Calculated properties

## Sb-doped GaAs (F-43m, 6.9×10²⁰ cm⁻³, 3.12% of As sites substituted), neutral dopants in a periodic supercell, lattice constants fixed at the undoped r2SCAN values, -43m site symmetry
r²SCAN results
remark: not checked against measurements
mean Sb nearest-neighbour bond length: 2.581 Å
Sb off-center displacement: 0.00 Å
mean undoped-host bond length at the substitution site: 2.454 Å